| formula | space group | method | result |
|---|---|---|---|
| sodium thallium fluoride NaTl₂F₇ | R3̄m | r²SCAN shifted to the HSE06 gap | refractive index at 589 nm (across c) 1.65; refractive index at 589 nm (along c) 1.72 |
| KSbO(OH)4 | P-1 | r²SCAN shifted to the HSE06 gap | refractive index at 589 nm (nearly perpendicular to the bc plane) 1.63; refractive index at 589 nm (at 19° from b) 1.64; refractive index at 589 nm (at 12° from c) 1.65 |
| vanadium diselenide | Cmce | r²SCAN+rVV10 shifted to the HSE06 gap | refractive index at 589 nm (along a) 4.25; refractive index at 589 nm (along b) 4.25; refractive index at 589 nm (along c) 3.57 |
| gold oxide AuO | C2/m | r²SCAN+rVV10 shifted to the HSE06 gap | refractive index at 589 nm (along b) 2.01; refractive index at 589 nm (along a) 2.40; refractive index at 589 nm (perpendicular to the ab plane) 3.44 |
| TaC₁₀N₂H₁₀Cl₄ | C2/m | r²SCAN+rVV10 shifted to the HSE06 gap | refractive index at 589 nm (along b) 1.77; refractive index at 589 nm (at 30° from c) 1.92; refractive index at 589 nm (at 56° from a) 2.56 |
| Cs₂UOCl₅ | I4mm | r²SCAN+U shifted to the HSE06 gap | refractive index at 589 nm (across c) 1.70; refractive index at 589 nm (along c) 1.72 |
| Sr₃ZnGe₂O₈ | P3̄m1 | r²SCAN shifted to the HSE06 gap | refractive index at 589 nm (across c) 1.81; refractive index at 589 nm (along c) 1.87 |
| francium manganese selenide Fr₂MnSe₂ | Ibam | r²SCAN+rVV10 shifted to the HSE06 gap | refractive index at 589 nm (along a) 2.18; refractive index at 589 nm (along b) 2.18; refractive index at 589 nm (along c) 2.31 |
| potassium copper fluoride KCuF₄ | P2₁/c | r²SCAN shifted to the HSE06 gap | refractive index at 589 nm (perpendicular to the bc plane) 1.67; refractive index at 589 nm (along c) 1.88; refractive index at 589 nm (along b) 1.99 |
| C₈H₁₂BiCu₂I₅N₄ | P1̄ | r²SCAN+rVV10 shifted to the HSE06 gap | refractive index at 589 nm (nearly perpendicular to the ab plane) 2.09; refractive index at 589 nm (at 9° from b) 2.11; refractive index at 589 nm (at 4° from a) 2.21 |
| dysprosium vanadium oxide Dy₅V₂O₁₂ | P1̄ | r²SCAN+U shifted to the HSE06 gap | refractive index at 589 nm (at 18° from a) 0.75; refractive index at 589 nm (at 18° from c) 2.16; refractive index at 589 nm (perpendicular to the ac plane) 2.38 |
| thallium plutonium selenide Tl₄PuSe₄ | C2/m | r²SCAN+rVV10 shifted to the HSE06 gap | refractive index at 589 nm (along b) 3.39; refractive index at 589 nm (at 10° from c) 3.38; refractive index at 589 nm (nearly perpendicular to the bc plane) 3.50 |
| Ca₂LaFe₂GaO₈ | Pm | r²SCAN+U shifted to the HSE06 gap | refractive index at 589 nm (nearly perpendicular to the bc plane) 2.07; refractive index at 589 nm (at 7° from c) 2.08; refractive index at 589 nm (along b) 2.12 |
| C₉H₆Cd₂Cl₃N₇ | P2₁ | r²SCAN+rVV10 shifted to the HSE06 gap | refractive index at 589 nm (along b) 1.67; refractive index at 589 nm (at 18° from a) 1.88; refractive index at 589 nm (at 16° from c) 2.05 |
| CuInHfSeS₂ | Cmcm | r²SCAN shifted to the HSE06 gap | refractive index at 589 nm (along a) 3.46; refractive index at 589 nm (along b) 3.35; refractive index at 589 nm (along c) 3.65 |
| sodium zinc scandium chloride NaZnScCl₆ | P3̄1c | r²SCAN+rVV10 shifted to the HSE06 gap | refractive index at 589 nm (across c) 1.83; refractive index at 589 nm (along c) 1.80 |
| potassium aluminum hydride KAlH₂ | Cmcm | r²SCAN shifted to the HSE06 gap | refractive index at 589 nm (along a) 2.01; refractive index at 589 nm (along b) 2.07; refractive index at 589 nm (along c) 4.14 |
| rubidium strontium silver hydride Rb₂SrAg₂H₆ | R3̄m | r²SCAN shifted to the HSE06 gap | refractive index at 589 nm (across c) 1.97; refractive index at 589 nm (along c) 1.94 |
| cesium rubidium rhenium oxide Cs₃Rb₂ReO₆ | C2/m | r²SCAN shifted to the HSE06 gap | refractive index at 589 nm (at 4° from a) 2.02; refractive index at 589 nm (along b) 2.03; refractive index at 589 nm (nearly perpendicular to the ab plane) 2.09 |
| RbLiPaBr6 | P-31c | r²SCAN+rVV10 shifted to the HSE06 gap | refractive index at 589 nm (across c) 1.72; refractive index at 589 nm (along c) 1.71 |
| Tl3(HSeO4)(SeO4) | Cm | r²SCAN shifted to the HSE06 gap | refractive index at 589 nm (nearly perpendicular to the ab plane) 1.92; refractive index at 589 nm (along b) 1.96; refractive index at 589 nm (at 8° from a) 1.98 |
| rubidium manganese vanadium oxide Rb₂MnV₂O₇ | P4₂/mnm | r²SCAN+U shifted to the HSE06 gap | refractive index at 589 nm (across c) 1.86; refractive index at 589 nm (along c) 1.84 |
| Li4GaOsO6 | C2 | r²SCAN shifted to the HSE06 gap | refractive index at 589 nm (perpendicular to the ab plane) 2.05; refractive index at 589 nm (at 24° from b) 2.19; refractive index at 589 nm (at 24° from a) 2.31 |
| Ca2MnNbO6 | P21/m | r²SCAN+U shifted to the HSE06 gap | refractive index at 589 nm (at 26° from c) 2.18; refractive index at 589 nm (at 30° from a) 2.26; refractive index at 589 nm (along b) 2.36 |
| TlAu(IO₃)₄ | C2 | r²SCAN shifted to the HSE06 gap | refractive index at 589 nm (along b) 2.05; refractive index at 589 nm (at 7° from a) 2.19; refractive index at 589 nm (nearly perpendicular to the ab plane) 2.28 |
| Y3GeO7 | C2221 | r²SCAN shifted to the HSE06 gap | refractive index at 589 nm (along a) 2.25; refractive index at 589 nm (along b) 3.25; refractive index at 589 nm (along c) 2.26 |
| calcium yttrium silver telluride Ca₂YAgTe₄ | P2/m | r²SCAN+rVV10 shifted to the HSE06 gap | refractive index at 589 nm (at 45° from a) 3.05; refractive index at 589 nm (along b) 3.08; refractive index at 589 nm (at 25° from c) 3.17 |
| lead magnesium nickel fluoride PbMgNiF₆ | P3̄1c | r²SCAN+U shifted to the HSE06 gap | refractive index at 589 nm (across c) 1.59; refractive index at 589 nm (along c) 1.60 |
| rubidium thallium tin chloride Rb₂Tl₂SnCl₆ | C2/m | r²SCAN+rVV10 shifted to the HSE06 gap | refractive index at 589 nm (at 32° from c) 1.91; refractive index at 589 nm (along b) 1.98; refractive index at 589 nm (at 52° from a) 1.98 |
| rubidium silver vanadium selenide Rb₂AgVSe₄ | Fddd | r²SCAN+rVV10 shifted to the HSE06 gap | refractive index at 589 nm (along a) 2.94; refractive index at 589 nm (along b) 2.92; refractive index at 589 nm (along c) 2.74 |
| Cs2AgGa3F12 | R-3m | r²SCAN shifted to the HSE06 gap | refractive index at 589 nm (across c) 1.49; refractive index at 589 nm (along c) 1.50 |
| copper nickel oxide Cu₂NiO₂ | C2/c | r²SCAN shifted to the HSE06 gap | refractive index at 589 nm (along b) 2.85; refractive index at 589 nm (at 57° from a) 2.87; refractive index at 589 nm (at 17° from c) 3.85 |